Relaxed structures from a DFT study of interstitial Cl in a stack of monoclinic HfO2(001) between Ti3AlC(001) electrodes

They can include metastable forms and reference structures, such as a clean host or a free molecule. Learned potentials proposed many of the starting structures, and made any amorphous part.

A periodic cell (Al24C16ClHf60O120Ti56, net moment 2.1 μB), relaxed in r2SCAN:
277
Lattice="11.465 0 0 0.1213 11.555 0 -0.1703 -0.0264 27.0617" pbc="T T T"
Al 11.241 0.047 0.036
Ti 2.821 6.107 0.012
Al 8.583 8.847 0.013
Al 8.475 3.113 0.207
Al 5.679 5.812 0.209
Al 2.792 8.818 0.185
Ti 1.287 1.602 1.841
Ti 4.132 1.598 1.843
Ti 7.101 10.257 1.794
C 2.684 0.152 1.947
Ti 1.345 4.444 1.887
Ti 9.948 7.356 1.916
Ti 9.954 10.234 1.948
C 8.427 0.134 1.995
Ti 6.967 1.538 2.004
C 11.331 3.022 2.041
Ti 4.153 4.42 2.01
C 8.507 5.914 2.008
Ti 7.139 7.402 1.96
C 5.661 8.801 1.976
C 11.402 8.803 2.027
Ti 4.283 10.289 1.993
Ti 9.884 1.58 2.064
C 5.603 3.016 2.099
Ti 9.962 4.511 2.13
C 2.779 5.909 2.063
Ti 1.318 7.311 2.083
Ti 4.248 7.333 2.129
Ti 1.38 10.247 2.107
Ti 7.065 4.468 2.203
Al 5.577 0.139 4.123
Ti 8.349 0.05 4.105
Al 11.312 0.148 4.087
Ti 2.789 0.26 4.067
Al 2.761 3.004 4.114
Al 8.483 2.995 4.131
Ti 0.023 3.055 4.131
Ti 2.72 5.761 4.124
Al 5.664 5.908 4.139
Al 11.392 5.896 4.132
Ti 8.593 6.03 4.137
Ti 11.3 8.741 4.096
Al 2.833 8.817 4.083
Al 8.537 8.82 4.074
Ti 5.793 8.918 4.083
Ti 5.524 2.908 4.19
Ti 1.39 10.252 6.041
C 2.725 0.144 6.148
Ti 9.909 1.569 6.086
Ti 7.115 4.442 6.137
Ti 1.365 7.315 6.135
Ti 4.265 7.366 6.054
C 8.47 0.119 6.222
C 11.362 3.028 6.237
Ti 9.995 4.511 6.217
C 2.819 5.907 6.184
Ti 7.222 7.468 6.216
C 5.698 8.82 6.168
C 11.421 8.795 6.171
Ti 9.901 10.141 6.19
Ti 4.304 10.293 6.232
Ti 7.019 1.535 6.328
Ti 1.382 1.651 6.285
C 5.655 3.011 6.322
Ti 4.178 4.393 6.26
C 8.524 5.915 6.263
Ti 9.995 7.335 6.327
Ti 1.366 4.467 6.438
Ti 7.102 10.284 6.447
Ti 4.21 1.55 6.471
Al 11.229 0.04 7.893
Al 5.71 5.961 7.903
Al 2.82 8.836 7.992
Al 8.636 2.988 8.098
Ti 2.523 0.02 8.245
Ti 3.008 6.121 8.239
Ti 0.161 8.71 8.228
Al 2.857 3.085 8.286
Al 11.416 5.968 8.301
Ti 5.638 8.575 8.257
Al 5.479 0.07 8.43
Ti 8.433 0.291 8.386
Ti 11.351 2.772 8.377
Ti 8.505 5.668 8.378
Ti 5.93 3.384 8.467
Al 8.678 8.883 8.466
O 0.157 7.203 9.772
O 2.273 0.457 10.081
O 3.259 3.244 10.09
O 9.605 5.652 10.057
O 2.915 6.443 10.244
O 5.697 8.174 10.158
O 7.876 0.602 10.256
O 6.832 4.326 10.271
Cl 0.053 9.907 10.342
O 5.133 11.381 10.273
O 0.215 2.411 10.379
Hf 6.266 6.247 10.83
Hf 1.874 8.038 10.792
Hf 3.892 1.473 10.933
Hf 10.678 4.098 10.917
Hf 7.538 2.508 11.127
Hf 9.975 7.347 11.141
Hf 8.864 10.567 11.099
Hf 0.695 0.673 11.388
Hf 2.969 4.801 11.436
Hf 5.221 9.671 11.386
O 5.594 2.264 11.7
O 0.976 4.791 11.675
O 7.93 7.004 11.656
O 3.243 9.267 11.688
O 10.175 0.267 11.752
O 9.4 3.073 12.107
O 4.909 5.351 12.14
O 7.175 9.995 12.166
O 0.383 7.702 12.311
O 2.633 0.844 12.465
O 10.22 5.602 12.59
O 7.873 0.994 12.742
O 3.375 3.232 12.706
O 5.664 7.853 12.669
O 9.527 8.814 12.715
O 1.071 10.435 12.789
O 7.207 3.875 12.996
O 0.316 1.725 13.116
O 2.64 6.185 13.063
O 4.928 10.819 13.116
Hf 7.552 8.154 13.437
Hf 9.75 1.25 13.54
Hf 5.292 3.488 13.502
Hf 0.623 5.867 13.551
Hf 2.916 10.459 13.596
Hf 8.886 4.554 13.856
Hf 4.376 6.834 13.926
Hf 11.299 9.212 13.868
Hf 6.711 11.48 13.912
Hf 2.08 2.231 14.041
O 1.161 4.065 14.341
O 8.079 6.4 14.306
O 3.443 8.628 14.329
O 10.359 10.999 14.331
O 5.673 1.711 14.355
O 9.828 2.911 14.843
O 7.621 9.78 14.826
O 5.288 5.14 14.854
O 0.728 7.49 14.904
O 2.937 0.495 15.009
O 8.313 0.794 15.239
O 10.652 5.435 15.189
O 6.092 7.709 15.208
O 3.748 3.074 15.251
O 1.51 9.995 15.272
O 10.161 8.808 15.626
O 7.871 4.241 15.696
O 0.987 1.914 15.814
O 3.372 6.529 15.783
O 5.725 11.169 15.791
Hf 0.079 3.754 16.138
Hf 6.996 6.054 16.14
Hf 9.319 10.658 16.126
Hf 4.65 1.4 16.189
Hf 2.436 8.327 16.177
Hf 8.383 2.446 16.535
Hf 10.728 7.069 16.539
Hf 6.161 9.344 16.549
Hf 1.488 0.089 16.617
Hf 3.83 4.713 16.569
O 6.389 2.137 16.943
O 1.823 4.442 16.938
O 4.163 9.063 16.948
O 8.733 6.703 16.971
O 11.064 11.295 16.965
O 10.272 2.703 17.479
O 5.727 5.021 17.526
O 1.155 7.313 17.533
O 8.058 9.629 17.5
O 3.393 0.375 17.585
O 8.683 0.552 17.797
O 4.123 2.841 17.82
O 11.03 5.178 17.808
O 6.473 7.478 17.82
O 1.923 9.775 17.883
O 1.123 1.106 18.43
O 8.026 3.509 18.358
O 3.476 5.707 18.442
O 10.371 8.144 18.35
O 5.811 10.344 18.415
Hf 10.573 0.826 18.749
Hf 6.024 3.149 18.759
Hf 1.468 5.433 18.775
Hf 8.368 7.781 18.775
Hf 3.817 10.066 18.819
Hf 2.875 1.802 19.209
Hf 9.754 4.172 19.16
Hf 5.214 6.457 19.203
Hf 0.64 8.749 19.212
Hf 7.551 11.076 19.167
O 6.511 1.338 19.549
O 1.89 3.58 19.54
O 4.241 8.231 19.576
O 11.256 10.595 19.64
O 8.934 6.028 19.666
O 10.645 2.496 20.055
O 1.545 7.077 20.137
O 8.45 9.406 20.134
O 3.787 0.135 20.173
O 6.158 4.775 20.183
O 9.141 0.397 20.376
O 4.569 2.738 20.379
O 6.9 7.342 20.425
O 0.024 5.013 20.461
O 2.347 9.64 20.576
O 8.688 3.849 20.965
O 11.03 8.414 21.034
O 6.509 10.791 20.997
O 1.852 1.477 21.088
O 4.231 6.159 21.067
Hf 5.42 1.006 21.349
Hf 0.894 3.293 21.372
Hf 7.827 5.656 21.43
Hf 10.207 10.3 21.407
Hf 3.281 7.942 21.455
Hf 9.164 2.036 21.72
Hf 4.744 4.33 21.816
Hf 0.134 6.624 21.817
Hf 6.96 8.992 21.799
Hf 2.354 11.237 21.966
O 7.194 1.627 22.213
O 2.689 3.952 22.155
O 4.974 8.708 22.229
O 11.068 2.199 22.517
O 9.636 6.022 22.457
O 0.407 10.867 22.454
O 1.992 6.846 22.683
O 8.919 9.244 22.711
O 4.134 0.031 22.8
O 6.607 4.627 22.841
O 9.474 0.215 22.947
O 4.947 2.456 22.904
O 7.325 7.193 22.99
O 0.39 4.738 23.172
O 2.751 9.335 23.319
O 8.81 3.112 23.569
O 6.635 10.114 23.628
O 4.36 5.317 23.689
O 11.227 7.716 23.652
O 1.855 0.773 23.873
Hf 2.356 4.896 23.947
Hf 9.219 7.504 23.953
Hf 11.28 0.851 24.055
Hf 6.886 2.567 24.053
Hf 4.693 9.756 24.142
Hf 3.711 1.593 24.341
Hf 8.447 10.734 24.313
Hf 10.124 4.346 24.36
Hf 6.087 6.127 24.424
Hf 1.547 8.156 24.54
O 8.453 5.854 24.894
O 5.345 7.962 24.869
O 7.487 0.864 24.951
O 11.082 2.68 25.035
O 2.646 3.245 25.046
O 2.349 6.457 25.17
O 5.307 2.43 25.317
O 8.865 8.934 25.311
O 4.335 11.478 25.418
O 10.029 0 25.479
Ti 8.322 0.402 26.923
Ti 8.261 5.688 26.926
Ti 5.374 8.505 26.891
Ti 2.647 11.412 26.896
Al 5.309 0.041 27.007
Al 2.571 3.064 26.959
Ti 11.024 3.067 26.969
Al 11.144 5.851 27.017
Ti 11.333 8.763 27.022
Ti 5.617 3.115 27.056

A periodic cell (Al24C16ClHf60O120Ti56, net moment 0.4 μB), relaxed in r2SCAN:
277
Lattice="11.465 0 0 0.1213 11.555 0 -0.1703 -0.0264 27.0617" pbc="T T T"
Al 11.019 0.044 0.049
Ti 2.614 6.081 0.033
Al 8.393 8.842 0.01
Al 8.306 3.1 0.216
Al 5.458 5.796 0.207
Al 2.557 8.817 0.168
Ti 1.106 1.606 1.823
Ti 3.94 1.569 1.847
Ti 6.877 10.243 1.815
Ti 1.112 4.449 1.881
Ti 9.757 7.308 1.926
C 2.479 0.13 1.95
C 8.224 0.116 2.007
Ti 6.788 1.55 2.008
Ti 9.7 1.539 2.045
Ti 3.929 4.398 2.017
Ti 6.94 7.387 1.968
C 5.449 8.772 1.966
C 11.189 8.778 2.009
Ti 4.043 10.235 1.999
Ti 9.723 10.19 1.965
C 5.394 3.007 2.082
C 11.127 3.005 2.054
Ti 9.742 4.477 2.131
C 2.558 5.888 2.096
C 8.301 5.894 2.071
Ti 1.11 7.305 2.059
Ti 4.042 7.297 2.122
Ti 1.131 10.261 2.06
Ti 6.837 4.474 2.221
Ti 8.145 0.038 4.08
Al 5.35 0.119 4.09
Al 11.091 0.139 4.077
Ti 2.541 0.24 4.056
Al 2.524 2.994 4.118
Ti 11.094 8.705 4.107
Al 2.599 8.78 4.088
Al 8.317 8.777 4.095
Ti 5.557 8.86 4.07
Ti 5.293 2.92 4.166
Al 8.277 2.988 4.155
Ti 11.251 3.057 4.156
Ti 2.482 5.759 4.166
Al 5.435 5.893 4.159
Al 11.162 5.882 4.173
Ti 8.369 5.989 4.211
Ti 1.143 10.247 6.019
Ti 9.712 1.518 6.127
Ti 4.055 7.305 6.119
C 5.46 8.783 6.146
C 2.491 0.121 6.154
C 8.231 0.107 6.155
Ti 6.847 4.454 6.176
Ti 1.148 7.33 6.192
C 11.185 8.785 6.221
Ti 9.692 10.149 6.16
Ti 4.052 10.249 6.164
Ti 6.781 1.517 6.258
Ti 1.153 1.64 6.284
C 5.408 2.991 6.267
C 11.125 3.015 6.271
Ti 3.909 4.377 6.275
Ti 9.728 4.461 6.287
C 2.571 5.898 6.265
Ti 6.972 7.415 6.265
Ti 6.843 10.275 6.305
Ti 3.972 1.517 6.378
C 8.293 5.896 6.402
Ti 9.802 7.278 6.438
Ti 1.06 4.519 6.532
Al 11.045 0 8.023
Al 2.611 8.869 7.979
Al 8.295 2.906 8.067
Al 5.473 5.874 8.071
Ti 5.414 8.619 8.226
Ti 2.26 -0.008 8.264
Al 5.303 0.063 8.336
Ti 8.243 0.179 8.26
Al 2.595 3.053 8.279
Ti 5.344 3.213 8.344
Ti 11.414 8.82 8.312
Al 8.362 8.957 8.274
Ti 11.148 2.689 8.4
Ti 2.768 6.144 8.389
Al 11.165 6.03 8.491
Ti 8.319 5.468 8.584
O 0.223 7.328 9.832
O 3.551 3.175 9.914
O 9.958 5.607 9.979
O 2.453 0.624 10.051
O 7.953 1.116 10.051
O 5.701 8.288 10.108
O 5.295 11.46 10.305
O 0.326 2.374 10.353
O 2.868 6.722 10.45
O 7.452 4.809 10.557
Cl 10.499 9.518 10.563
Hf 1.874 8.366 10.826
Hf 6.367 6.46 10.878
Hf 4.035 1.518 11.01
Hf 10.942 4.06 10.972
Hf 8.695 11.14 11.094
Hf 7.715 2.897 11.155
Hf 3.214 4.887 11.22
Hf 0.839 0.617 11.3
Hf 10.16 7.199 11.345
Hf 5.416 9.747 11.4
O 5.773 2.519 11.514
O 8.121 7.286 11.551
O 10.294 0.39 11.673
O 1.218 4.769 11.655
O 3.457 9.394 11.663
O 5.089 5.364 12.119
O 9.592 3.12 12.189
O 7.371 10.047 12.251
O 0.599 7.648 12.367
O 2.745 0.777 12.46
O 1.203 10.253 12.512
O 8.004 0.987 12.645
O 3.506 3.174 12.561
O 10.422 5.557 12.604
O 5.826 7.848 12.62
O 0.47 1.651 13.097
O 7.363 3.818 13.118
O 2.867 6.041 13.145
O 9.737 8.409 13.134
O 5.085 10.815 13.176
Hf 9.924 1.26 13.524
Hf 5.385 3.54 13.464
Hf 7.73 8.169 13.492
Hf 3.046 10.453 13.529
Hf 0.881 5.84 13.554
Hf 9.073 4.543 13.918
Hf 4.535 6.844 13.92
Hf 11.459 9.159 13.899
Hf 2.23 2.226 13.997
Hf 6.868 11.499 13.956
O 8.137 6.333 14.249
O 10.474 10.961 14.248
O 5.758 1.711 14.258
O 1.264 4.01 14.315
O 3.556 8.615 14.279
O 9.997 2.878 14.874
O 5.442 5.148 14.854
O 0.909 7.459 14.936
O 7.785 9.785 14.878
O 3.091 0.502 14.985
O 8.448 0.81 15.185
O 3.882 3.114 15.181
O 10.798 5.429 15.185
O 6.246 7.735 15.196
O 1.646 10.033 15.174
O 1.166 1.929 15.809
O 8.079 4.264 15.756
O 3.568 6.577 15.819
O 10.431 8.873 15.757
O 5.907 11.212 15.821
Hf 4.77 1.42 16.147
Hf 0.219 3.744 16.141
Hf 7.126 6.054 16.133
Hf 9.468 10.66 16.117
Hf 2.571 8.342 16.151
Hf 8.527 2.435 16.543
Hf 1.634 0.1 16.591
Hf 3.967 4.729 16.559
Hf 10.881 7.055 16.558
Hf 6.311 9.354 16.563
O 6.512 2.177 16.889
O 1.957 4.489 16.899
O 8.862 6.75 16.931
O 4.299 9.115 16.901
O 11.2 11.371 16.907
O 10.414 2.71 17.487
O 5.868 5.027 17.518
O 1.313 7.321 17.542
O 8.214 9.642 17.52
O 3.538 0.391 17.565
O 8.809 0.556 17.773
O 4.241 2.852 17.777
O 11.161 5.181 17.805
O 6.6 7.488 17.807
O 2.041 9.786 17.83
O 1.26 1.085 18.426
O 8.155 3.474 18.371
O 10.508 8.081 18.39
O 5.944 10.323 18.432
O 3.614 5.68 18.452
Hf 10.706 0.831 18.739
Hf 6.147 3.153 18.736
Hf 1.598 5.448 18.77
Hf 8.498 7.781 18.778
Hf 3.941 10.072 18.789
Hf 3.002 1.811 19.192
Hf 9.878 4.174 19.164
Hf 5.346 6.466 19.198
Hf 0.771 8.75 19.204
Hf 7.683 11.08 19.176
O 6.615 1.331 19.52
O 1.99 3.575 19.499
O 4.338 8.227 19.538
O 11.335 10.577 19.592
O 9.033 6.018 19.657
O 10.765 2.491 20.047
O 1.67 7.075 20.142
O 3.895 0.128 20.16
O 6.272 4.77 20.167
O 8.578 9.401 20.155
O 4.684 2.736 20.349
O 9.248 0.405 20.363
O 0.133 5.026 20.448
O 7.016 7.351 20.416
O 2.456 9.641 20.535
O 8.797 3.851 20.96
O 11.154 8.418 21.019
O 6.651 10.805 21.014
O 1.971 1.487 21.086
O 4.369 6.177 21.069
Hf 5.532 1.007 21.338
Hf 1 3.305 21.342
Hf 7.921 5.655 21.439
Hf 3.399 7.944 21.438
Hf 10.291 10.286 21.397
Hf 9.242 2.043 21.72
Hf 4.854 4.323 21.798
Hf 0.235 6.64 21.824
Hf 7.104 8.993 21.829
Hf 2.472 11.224 21.922
O 2.799 3.959 22.109
O 7.28 1.642 22.217
O 5.091 8.74 22.203
O 0.512 10.906 22.365
O 11.135 2.281 22.515
O 9.732 5.972 22.493
O 2.107 6.858 22.674
O 4.245 0.033 22.786
O 6.684 4.635 22.833
O 9.068 9.224 22.759
O 9.561 0.227 22.938
O 5.03 2.455 22.89
O 7.427 7.194 22.972
O 0.536 4.728 23.133
O 2.843 9.341 23.286
O 8.86 3.138 23.575
O 11.327 7.762 23.612
O 4.435 5.304 23.672
O 6.781 10.073 23.674
O 1.94 0.707 23.871
Hf 2.481 4.879 23.925
Hf -0.065 0.849 23.971
Hf 6.974 2.541 24.08
Hf 9.317 7.378 24.05
Hf 4.801 9.785 24.11
Hf 3.773 1.586 24.321
Hf 10.303 4.297 24.288
Hf 6.141 6.168 24.427
Hf 8.646 10.67 24.369
Hf 1.617 8.146 24.499
O 5.334 7.972 24.86
O 7.618 0.813 24.951
O 2.652 3.205 25.016
O 8.19 5.951 25.002
O 11.136 2.602 25.056
O 2.253 6.398 25.173
O 5.355 2.372 25.305
O 10.559 11.249 25.315
O 9.05 8.859 25.41
O 4.297 11.454 25.41
Al 2.421 3.038 26.944
Al 10.906 5.822 26.947
Ti 5.182 8.49 26.89
Ti 2.538 11.437 26.919
Ti 7.928 0.381 26.975
Ti 10.886 3.03 26.963
Ti 8.009 5.685 26.973
Ti 11.051 8.732 26.972
Al 5.11 0.015 27.058
Ti 5.47 3.101 27.054

A periodic cell (Al24C16ClHf60O120Ti56, net moment 0.9 μB), relaxed in r2SCAN:
277
Lattice="11.465 0 0 0.1213 11.555 0 -0.1703 -0.0264 27.0617" pbc="T T T"
Al 5.267 0.055 0
Al 11.004 0.056 0.049
Ti 2.598 6.088 0.029
Al 8.372 8.853 0.006
Al 8.287 3.101 0.216
Al 5.437 5.805 0.201
Al 2.537 8.832 0.159
Ti 1.089 1.614 1.811
Ti 3.915 1.584 1.847
Ti 6.863 10.247 1.817
C 2.46 0.138 1.948
Ti 1.098 4.456 1.867
Ti 9.732 7.325 1.904
C 8.205 0.126 2.014
Ti 9.683 1.546 2.046
Ti 6.761 1.551 2.012
C 11.11 3.013 2.034
Ti 3.911 4.413 2.013
C 8.279 5.903 2.029
Ti 1.085 7.312 2.033
Ti 6.912 7.396 1.961
C 5.426 8.784 1.969
C 11.169 8.789 1.991
Ti 9.706 10.202 1.957
Ti 4.029 10.252 1.996
C 5.373 3.015 2.082
Ti 9.727 4.489 2.11
C 2.537 5.9 2.093
Ti 4.011 7.316 2.111
Ti 1.115 10.267 2.051
Ti 6.816 4.479 2.212
Ti 8.127 0.036 4.09
Al 5.329 0.127 4.096
Al 11.074 0.14 4.073
Ti 2.522 0.252 4.056
Al 2.505 3.008 4.113
Al 8.247 2.998 4.127
Ti 11.239 3.058 4.125
Al 5.387 5.905 4.14
Al 11.148 5.894 4.138
Ti 8.343 5.996 4.142
Ti 11.079 8.726 4.09
Al 2.569 8.789 4.088
Al 8.299 8.799 4.095
Ti 5.526 8.879 4.073
Ti 5.267 2.928 4.168
Ti 2.455 5.784 4.165
Ti 1.132 10.258 6.041
C 2.475 0.134 6.147
Ti 9.678 1.557 6.08
Ti 6.794 4.474 6.145
Ti 3.994 7.337 6.126
C 8.208 0.124 6.174
Ti 6.765 1.553 6.226
C 11.102 3.022 6.222
Ti 9.71 4.489 6.234
Ti 1.088 7.317 6.242
Ti 6.895 7.394 6.201
C 5.428 8.799 6.158
C 11.161 8.791 6.184
Ti 9.7 10.195 6.208
Ti 4.038 10.269 6.186
Ti 1.132 1.646 6.287
C 5.375 3.007 6.287
Ti 3.883 4.39 6.266
C 2.542 5.905 6.28
C 8.254 5.903 6.255
Ti 9.759 7.3 6.33
Ti 6.816 10.302 6.349
Ti 3.953 1.531 6.395
Ti 1.078 4.472 6.464
Al 11.062 0.083 8.017
Al 8.286 3.041 8.046
Al 5.374 5.89 8.047
Al 8.324 8.766 8.002
Al 2.578 8.883 8.009
Ti 2.302 -0.001 8.257
Ti 8.228 0.472 8.261
Al 2.613 3.065 8.321
Al 11.042 5.889 8.268
Ti 5.362 8.591 8.254
Ti 11.417 8.922 8.285
Al 5.294 0.039 8.357
Ti 11.084 2.798 8.36
Ti 5.373 3.253 8.382
Ti 8.134 5.654 8.419
Ti 2.616 6.165 8.436
O 3.626 3.156 9.93
O 2.482 0.698 10.009
O 10.426 5.959 10.012
O 5.6 8.148 10.13
O 8.235 0.613 10.237
Cl 8.216 8.977 10.248
O 0.304 2.472 10.285
O 7.528 4.651 10.294
O 11.097 8.84 10.319
Hf 9.835 10.776 10.266
O 5.281 11.372 10.256
O 2.545 6.727 10.436
Hf 6.444 6.298 10.898
Hf 1.801 8.555 10.909
Hf 4.097 1.46 11.046
Hf 10.927 4.175 10.967
Hf 7.815 2.537 11.114
Hf 3.176 4.909 11.199
Hf 0.882 0.806 11.272
Hf 5.51 9.704 11.443
O 5.848 2.407 11.497
Hf 10.098 7.369 11.464
O 1.226 4.66 11.73
O 3.505 9.36 11.671
O 10.476 0.186 11.756
O 8.13 6.879 11.86
O 5.073 5.289 12.019
O 9.624 3.096 12.098
O 0.557 7.59 12.345
O 2.694 0.789 12.438
O 7.232 9.972 12.542
O 1.257 10.134 12.492
O 3.557 3.15 12.552
O 10.427 5.561 12.626
O 5.839 7.769 12.642
O 8.046 1.131 12.756
O 7.374 3.901 12.982
O 5.028 11.006 13.041
O 0.472 1.765 13.065
O 2.876 6.067 13.098
O 9.706 8.592 13.085
Hf 5.44 3.527 13.427
Hf 9.927 1.229 13.515
Hf 3.088 10.465 13.508
Hf 0.878 5.825 13.566
Hf 7.679 8.178 13.585
Hf 9.031 4.549 13.88
Hf 4.52 6.842 13.927
Hf 0.012 9.184 13.933
Hf 6.933 11.493 13.918
Hf 2.248 2.244 13.995
O 5.802 1.741 14.273
O 3.618 8.649 14.307
O 10.569 10.991 14.336
O 1.336 4.038 14.369
O 8.253 6.37 14.408
O 9.976 2.886 14.837
O 5.445 5.151 14.814
O 0.927 7.472 14.921
O 3.092 0.516 14.968
O 7.833 9.772 15.004
O 8.483 0.768 15.225
O 3.89 3.106 15.194
O 10.839 5.423 15.206
O 6.256 7.73 15.225
O 1.668 10.034 15.181
O 8.019 4.216 15.713
O 1.14 1.91 15.783
O 3.548 6.562 15.807
O 10.422 8.838 15.757
O 5.862 11.171 15.751
Hf 4.793 1.408 16.121
Hf 0.23 3.738 16.143
Hf 7.16 6.044 16.159
Hf 2.587 8.35 16.158
Hf 9.485 10.647 16.158
Hf 8.535 2.424 16.526
Hf 3.972 4.717 16.55
Hf 1.642 0.107 16.585
Hf 10.891 7.04 16.569
Hf 6.334 9.371 16.582
O 6.53 2.119 16.922
O 1.969 4.455 16.934
O 4.316 9.086 16.932
O 8.887 6.687 17.017
O 11.231 11.329 16.965
O 10.412 2.7 17.477
O 5.862 5.014 17.516
O 1.317 7.317 17.54
O 3.541 0.386 17.555
O 8.23 9.633 17.586
O 8.83 0.548 17.801
O 4.258 2.845 17.781
O 11.178 5.169 17.825
O 6.62 7.481 17.829
O 2.057 9.78 17.841
O 8.16 3.505 18.348
O 1.273 1.112 18.419
O 3.621 5.697 18.447
O 10.521 8.093 18.401
O 5.952 10.37 18.42
Hf 10.725 0.826 18.749
Hf 6.16 3.145 18.731
Hf 1.612 5.441 18.776
Hf 8.512 7.776 18.805
Hf 3.953 10.074 18.787
Hf 3.018 1.812 19.183
Hf 9.879 4.174 19.162
Hf 5.351 6.464 19.195
Hf 0.781 8.752 19.206
Hf 7.701 11.08 19.195
O 2.015 3.579 19.523
O 6.653 1.346 19.556
O 4.365 8.237 19.558
O 11.365 10.584 19.628
O 9.07 6.024 19.707
O 10.77 2.5 20.048
O 1.679 7.08 20.146
O 3.905 0.137 20.159
O 6.281 4.775 20.171
O 8.589 9.404 20.194
O 9.266 0.401 20.383
O 4.696 2.738 20.353
O 7.028 7.348 20.432
O 0.147 5.023 20.461
O 2.47 9.643 20.544
O 8.785 3.838 20.957
O 11.159 8.414 21.029
O 6.641 10.797 21.018
O 1.969 1.479 21.088
O 4.367 6.173 21.07
Hf 5.54 1.009 21.337
Hf 1.008 3.3 21.344
Hf 7.926 5.649 21.444
Hf 3.409 7.944 21.437
Hf 10.302 10.281 21.41
Hf 9.243 2.04 21.722
Hf 4.858 4.323 21.794
Hf 0.239 6.635 21.821
Hf 7.111 8.993 21.836
Hf 2.475 11.224 21.919
O 2.808 3.946 22.123
O 7.287 1.625 22.24
O 5.097 8.735 22.218
O 0.522 10.897 22.391
O 11.134 2.276 22.517
O 9.735 5.955 22.519
O 2.107 6.858 22.677
O 4.244 0.034 22.789
O 6.683 4.629 22.844
O 9.072 9.219 22.781
O 5.037 2.454 22.893
O 9.566 0.223 22.952
O 7.428 7.194 22.98
O 0.543 4.723 23.14
O 2.847 9.339 23.293
O 8.861 3.141 23.58
O 11.325 7.758 23.617
O 4.436 5.313 23.672
O 6.786 10.079 23.683
O 1.942 0.711 23.886
Hf 2.485 4.882 23.924
Hf -0.062 0.844 23.972
Hf 6.974 2.544 24.079
Hf 9.316 7.382 24.05
Hf 4.803 9.791 24.107
Hf 3.774 1.591 24.315
Hf 10.306 4.299 24.281
Hf 6.137 6.177 24.42
Hf 8.649 10.672 24.377
Hf 1.616 8.147 24.489
O 5.332 7.982 24.87
O 7.625 0.817 24.965
O 2.655 3.21 25.022
O 8.184 5.956 25.002
O 11.135 2.601 25.055
O 2.26 6.407 25.174
O 5.354 2.371 25.307
O 10.577 11.229 25.32
O 9.055 8.86 25.421
O 4.295 11.461 25.412
Al 2.408 3.048 26.939
Al 10.891 5.833 26.929
Ti 5.17 8.501 26.893
Ti 2.526 11.452 26.915
Ti 7.913 0.386 26.98
Ti 10.871 3.031 26.952
Ti 7.982 5.685 26.956
Ti 11.023 8.751 26.952
Ti 5.453 3.107 27.053
